## freestanding (001)-oriented tetragonal Hf0.5Zr0.5O2 (P42/nmc) thin film with a thickness of 12 cation layers, 3.6 x 3.6 x 5.2 Å reference cell for hkl, interleaved Hf and Zr planes, uncovered surfaces
one-shot HSE06 on r2SCAN+rVV10 orbitals and geometries results
remark: this method missed its lab check; the k-mesh can miss a band edge
ionisation energy (from the bulk band edge, mean of both faces): 9.01 eV

## substrate-free HfO2 film with a thickness of 6 cation layers, cut parallel to the (110) plane of the polar Pca21 crystal, bulk P ∥ c, clean slab
r2SCAN+rVV10 results
remark: not checked against measurements; the k-mesh can miss a band edge
ionisation energy (mean of both faces): 5.89 eV
electron affinity (mean of both faces): 1.63 eV
computed band gap (counting any surface states): 4.26 eV

## isolated slab with 8 metal-atom layers built from bulk P21/c ZrO2 in the (011) orientation, 3 HCl adsorbed on each surface per 38 Å² cell
one-shot HSE06 on r2SCAN+rVV10 orbitals and geometries results
remark: not checked against measurements; sensitive to the arrangement of H; the k-mesh can miss a band edge
ionisation energy (mean of both faces): 7.90 eV
electron affinity (mean of both faces): 3.31 eV
computed band gap (counting any surface states): 4.59 eV